amorphous InGaZnO_x (In/Ga/Zn molar ratio 10/1/1), In atom (bonded to 6 O; 3.72 Å from the defect) at an O vacancy with one H 3.3 Å away (charge -1; as H on metal; the missing O was bonded to 2 Ga and 1 Zn; the metals nearest to the vacant site are Ga at 1.6 Å, In at 2.0 Å, Ga at 2.2 Å, Zn at 3.3 Å and In at 3.7 Å) / LAK on r²SCAN geometries (remark: such values missed their lab check, which had only other elements; a learned potential made the glass; it may ionize in a larger cell; metals trap two of the electrons, and in HSE06 such forms are almost never as stable as charge +1; includes a lasting rearrangement of the glass) / quadrupole coupling C_Q of ¹¹⁵In -206 MHz
amorphous In-Zn oxide (In:Zn = 5:1), In atom (bonded to 6 O at 2.06 to 2.45 Å), defect-free, quenched sample 5 / r2SCAN (remark: such values missed their lab check, which had only other elements; a learned potential made the glass) / quadrupole coupling C_Q of ¹¹⁵In 315 MHz / field-gradient asymmetry η 0.69